| Crystal | Space group | Theory | Remark | Result |
|---|---|---|---|---|
| Fe5Ni | P4/mmm | r²SCAN | not the ground state; without LO-TO splitting | ω_max(Γ) 292 cm^-1 |
| PbZn3TeSe3 | Pm | BEEF-vdW | - | heat of formation -0.52 eV/atom |
| K3SbTe3 | R3m | PBEsol | - | Debye temperature from elastic wave velocities 136.2 K |
| Ag4BC | P4/mmm | HSE06 | - | min. optical phonon freq. at Γ (imag. as negative) -36.27 cm^-1 |